Simulation summary

PET-OMat, anharmonic (SCPH), on a structure that the potential relaxed and DFT didn't gives YCo2Ga3 in P6/mmm (temperature: 300) a MLIP-based SCPH lowest static phonon frequency of the superlattice at 300 K of 47 1/cm, a lowest static phonon frequency among unit-cell-doubling modes at 300 K from SCPH using a machine-learning interatomic potential of 47 1/cm, an anharmonicity measure σ including zero-point motion at 300 K from SCPH with a machine-learned potential of 0.22, a F_vib(300 K, SCPH, MLIP) of -26.9 meV/atom, a dynamical stabilization temperature (SCPH, machine-learned potential) of 0.0 K and an anharmonicity measure σ^A at 300 K without zero-point motion (SCPH, machine-learned potential) of 0.22.